Simulation summary

Task: estimate the PET-OMAD-S (machine-learned potential) result for Mg3RuPd2Pb3 (P-62m).
Answer: C44 36.07 GPa, ν (Hill average) 0.346, longitudinal wave velocity of the polycrystalline aggregate 3.604 km s⁻¹, speed of sound (shear waves, polycrystal) 1.748 km s⁻¹ and Debye temperature from elastic constants 217.8 K

Q: What does PBEsol give for cubic Y2AuZn intermetallic (Fm-3m)?
A: The C44 is 41.42 GPa, the ν (Hill average) is 0.318, the longitudinal wave velocity of the polycrystalline aggregate is 3.930 km s⁻¹, the speed of sound (shear waves, polycrystal) is 2.030 km s⁻¹ and the Debye temperature from elastic constants is 240.9 K.